Ga₂I₆ sublimation to GaI₃ vapor (per 1/2 mol of Ga₂I₆) (molecular solid crystallizing in P21/c, primitive cell containing 2 formula units) was studied in rev-vdW-DF2 (remark: this method missed its lab check on differences between like compounds; this functional's sublimation energies depend on the pseudopotentials), where its energy of sublimation in the static-lattice approximation equals 102.2 kJ/mol and its sublimation enthalpy ΔH_sub at 298 K equals 97.3 kJ/mol.
Within HISS, F_O in amorphous Ga-Zn oxide (Ga:Zn = 1:5) (on a fourfold-coordinated O site with Zn neighbors at 1.96, 2.00, 2.02 and 2.03 Å in the defect-free host) (remark: a learned potential made the glass; not checked against measurements; one site in one model) is found to have an incorporation energy of ½F₂ into the O vacancy (initial charge 0, final charge +1, Fermi energy at the CBM, negative if exothermic) of -3.77 eV and an incorporation energy of ½F₂ into the O vacancy (initial charge +2, final charge +1, Fermi energy at the CBM, negative if exothermic) of -5.73 eV.
Within PBE0-D3(BJ)//ωB97X-D3(BJ), gaseous Re(O)Me⁻ (quartet, anion of: methyloxorhenium) (remark: a ground state's spin is unsure) is found to have a change in electronic energy from quartet to doublet of 0.03 eV.
A Ga atom (bonded to 5 O; 3.02 Å from the defect) at an O vacancy holding two H (charge +2; as one H on metal and a hydroxyl; the missing O was bonded to 2 Ga and 1 Zn; nearest metals Ga at 1.8 Å, Ga at 1.9 Å, Zn at 2.5 Å, Zn at 3.9 Å and Ga at 3.9 Å) in InGaZnO₄ (amorphous) was studied in HSE06 on r2SCAN geometries (remark: such values missed their lab check; a learned potential made the glass), where its ⁷¹Ga C_Q equals 13.5 MHz.
the reaction ZnFCl(g) → ZnCl(g) + F(g) was studied in CCSD(T)//ωB97X-D3(BJ) (remark: not checked against measurements), where its BDE(0 K) equals 5.29 eV.
Within r2SCAN+rVV10, an isolated slab with 6 metal-atom layers built from bulk ferroelectric Pca21 HfO₂ in the (100) orientation (polarization along c, HF adsorbed on both sides, 2 per side per 25 Å² surface cell) (remark: not checked against measurements) is found to have an average bond length d of surface F atoms with 1 cation neighbor of 1.98 Å, an average Bader charge of surface F bonded to 1 cation of -0.74 e, a mean surface M–(μ_2-F) bond distance of 2.12 Å, a mean net Bader charge of surface F coordinated to 2 metal atoms of -0.77 e, a mean surface M–(μ_3-O) bond distance of 2.12 Å and a mean net Bader charge of surface O coordinated to 3 metal atoms of -1.33 e.
single Cd atom on unsupported graphene with a six-carbon pore, one hexagon in size, whose 6 pore-edge atoms are substituted by O was studied in rev-vdW-DF2 on r2SCAN+rVV10 geometries (remark: the same calculation in r2SCAN+rVV10 missed its lab check), where its binding strength at the deepest site, measured from the isolated atom (positive if bound) equals 0.15 eV, its saddle-point energy for permeation relative to the free atom equals 0.60 eV, its ΔE at the most stable site, relative to an adatom on the defect-free sheet equals -0.01 eV and its transition-state energy of through-layer migration, adatom on the pristine layer as reference equals 0.74 eV.
Within transition-state theory on r2SCAN+rVV10, the reaction [C5H7O2]* + Mo(PhEt)2 → [C5H7O2]Mo(PhEt)* + PhEt (Mo(PhEt)2 = bis(ethylbenzene)molybdenum) at a full inhibitor layer of acetylacetone (enol) (bound by Hacac + OH* → C5H7O2* + H2O; 3.6 per nm²), less one molecule per cell, on amorphous Al₂O₃ surface bearing 7.2 OH groups per nm² (at a gas pressure of 10 Pa, in a 1.11 nm² simulation cell) (remark: not checked against measurements; one patch of a glass that a learned potential made; the slab has a lower form; with estimated vibrations) is found to have an Arrhenius-form activation energy for release of the gaseous product from the surface at 250 °C of 0.57 eV, a log10(ν_des / s⁻¹) of the gaseous product at 250 °C of 16.7 and a common logarithm of k_des in s⁻¹ for the volatile product at 250 °C of 11.2.
Within B3LYP-D4/C-PCM, the second transition state in the aqueous cleavage of the Ge-N bond of Ge(OH)3-NHGeH3 (a cluster model of germanium oxynitride) by OH⁻ (3 further explicit waters, etchant at 1 mol/L, associative path; at this point: H transfer) is found to have a germanium–nitrogen separation along the bond to the leaving group of 1.927 Å and an unsigned wavenumber of the imaginary mode of 376 cm⁻¹.
Within GGA-PBEsol, Ge-doped layered hexagonal AlN with charge-compensating cation vacancies (Ge on 12.5%, vacancies on 4.17% of cation sites), layers held flat (cell and ions relaxed to zero stress, single Al₄₀Ge₆N₄₈ SQS cell) (remark: the same calculation in HSE06 missed its lab check) is found to have a computed band gap (counting any defect levels) of 2.39 eV.
The reaction Hf(NMe2)4 → C8H23HfN4* + H* (by C-H scission; Hf(NMe2)4 = tetrakis(dimethylamido)hafnium) at a full inhibitor layer of acetylacetone (enol) (bound by Hacac → C5H7O2* + ½ H2; 2.7 per nm²) on bare Co(0001) (1.47 nm² cell, gas at 10 Pa) was studied in transition-state theory on rev-vdW-DF2//r2SCAN+rVV10 (remark: not checked against measurements; from a constrained structure, not a true saddle; the inhibitors move aside, over an unknown barrier; with estimated vibrations), where its Arrhenius activation energy referenced to the adsorbed state at 250 °C equals 1.70 eV, its log10(k/s⁻¹) from the adsorbed state at 250 °C equals -6.4 and its log10 of the reaction probability per surface collision at 250 °C equals -20.7.
Within GGA-PBEsol, Hf₀.₅Zr₀.₅O₂:Sc (Pca2₁, 6.25% cation-site substitution, 1.56% of O sites vacant for charge balance) ((001) film, εxx = εyy = -2%, single SQS cell (Hf₁₅Zr₁₅Sc₂O₆₃)) (remark: not checked against measurements) is found to have an average clamped static dielectric constant of 22.6, a clamped out-of-plane dielectric constant of the film (static) of 24.7, an ε∞ (mean) of 5.29, a low-frequency dielectric constant along [100], the long axis, at constant strain of 19.6, a b-axis static k value at fixed strain of 23.4 and an εcc(0) at fixed strain, c being the polar axis of 24.7.
Within ωB97M-V//ωB97X-D3(BJ), the breakup of the free diatomic anion TeS⁻ into Te⁻ and a neutral sulfur atom (remark: not checked against measurements) is found to have a 0 K dissociation energy of 3.32 eV.
Within LAK on r2SCAN geometries, Si₃Ge (P-4m2) doped with gallium to 2.5×10²⁰ cm⁻³ (2.08% of the germanium sites) (ordered alloy, neutral dopants in a periodic supercell, undoped r2SCAN lattice parameters, without SOC) (remark: the same calculation in HSE06 missed its lab check) is found to have a computed ΔEg on doping (host-like band edges) of -0.039 eV.
Within PBE0-D3(BJ)//ωB97X-D3(BJ), the gas-phase dissociative electron attachment e⁻ + NMe2Pr → (CH3)2NCHCH2CH3⁻ + H (parent molecule: N,N-dimethylpropylamine) (remark: not checked against measurements) is found to have an Eth (thermochemical, 0 K) of 4.10 eV.
Within BEEF-vdW on rescaled rev-vdW-DF2 geometries, In_Si in PtSi(011) (Si termination, depth 1.9 Å) (axes chosen so that b < a < c) (remark: the same calculation in rev-vdW-DF2 missed its lab check on pure metals) is found to have an energy change on replacing one silicon atom with indium drawn from gaseous InH₃ less 3/2 H₂, the removed atom going to solid silicon of -1.12 eV and a segregation energy ΔE_seg referenced to a like site 5.1 Å beneath the surface (negative values favour this site) of 0.22 eV.
Ru (space group P6₃/mmc) ((0001) equi-biaxial tensile straining with free Poisson relaxation perpendicular to the plane) was studied in GGA-PBEsol, where its average biaxial true stress at 12% equibiaxial strain equals 38.3 GPa, its average biaxial true stress at 13% equibiaxial strain equals 38.4 GPa, its average biaxial true stress at 14% equibiaxial strain equals 38.3 GPa, its average biaxial true stress at 15% equibiaxial strain equals 37.6 GPa and its average biaxial true stress at 16% equibiaxial strain equals 35.9 GPa.
Within r2SCAN+rVV10, the etch step (*C)3SiH + H2O(g) → (*C)3Si(OH) + H2(g) (H2O replacing H) on 4H-SiC(0001):H (1 H per top Si) (in-plane cell area of 0.98 nm²) (remark: on the hexagonally stacked one of this polytype's two terraces) is found to have a slab HOMO energy vs. vacuum before the reaction step of -6.13 eV, a slab LUMO energy vs. vacuum before the reaction step of -3.29 eV and a dipole change Δμ per cell along the outward surface normal (TS minus starting surface) of 0.22 e Å.
Within ωB97X-D3(BJ), the formation of CoH(NH₂)(CO)₂(NO) from Co(CO)₂(NO) and NH₃ by gas-phase oxidative addition (remark: spin-contaminated; a species has a lower, rearranged form; the path may end in a higher isomer of the product) is found to have a ΔrS(298 K, 1 bar) of -143.2 J/(mol K) and a zero-point energy correction to the reaction enthalpy of -2.9 kJ/mol.
an unsaturated bond on a C atom bonded to three Si atoms, close to the interface of SiO₂ on the polar faces of 4H-SiC, model 3 (C-face (0001̄) 4H-SiC under study at interface 2 with SiO₂, defect depth 0.9 Å in the 4H-SiC) was studied in r2SCAN meta-GGA (remark: one site in one model; shallow levels aren't counted), where its stable charge state in the p-type limit (EF at the top of the 4H-SiC valence band) equals 0.00 e and its equilibrium charge state at EF = EC in 4H-SiC equals -1 e.
One Kr atom in low-density amorphous SiO₂ (site of lowest insertion energy in one supercell, nearest atom of the unperturbed glass 3.35 Å from its center, tightest contact Kr–O 3.38 Å) was studied in r2SCAN+rVV10 (remark: not checked against measurements; the glass is a bond-switching model), where its incorporation energy relative to the isolated gas species (negative if bound) equals -0.28 eV and its ZPE correction to E_sol equals 0.01 eV.
A suspended (100)-oriented film, 0.93 nm in thickness, of Mo₃Al (space group Pm3̄n) (7 atomic layers thick, two Al/Mo-terminated surfaces, T = 300 K, current parallel to the more resistive in-plane <100> axis) was studied in r2SCAN meta-GGA (remark: not checked against measurements), where its conductance per unit width in the ballistic limit equals 7.70 G₀/nm, its ballistic Landauer conductance per cross-sectional area G/A equals 0.643 ×10¹⁵ S/m², its ballistic conductance per unit area relative to bulk equals 1.12 and its (σ/τ)/(σ/τ)_bulk at equal constant τ equals 0.964.
Within RPBE//r2SCAN+rVV10, the reaction N(g) → N(surface) on initially unpassivated iridium (111) surface with nitrogen adsorbed to an areal density of 5.2 atoms/nm² (cell area 0.76 nm²) (remark: r2SCAN+rVV10 missed its lab check) is found to have an average ΔE of reaction over the coverage range from zero to the present coverage of -4.76 eV.
Within r2SCAN+rVV10, an O vacancy near the interface of amorphous SiO2 on amorphous InGaZnO4 (5.9 Å into the amorphous SiO2 from interface 2, total charge 0, reaction: Si-Si + H2 → Si-H + H-Si) (remark: one path at one site in one model; may include a change elsewhere in the stack; not checked against measurements) is found to have a relative energy of the initial state (zero: separated neutral site and H₂ gas molecule) of -0.12 eV, an apparent reaction barrier measured from the isolated neutral site and gaseous H₂ of 2.37 eV and an energy of the final state with respect to the neutral site plus free H₂ of 0.33 eV.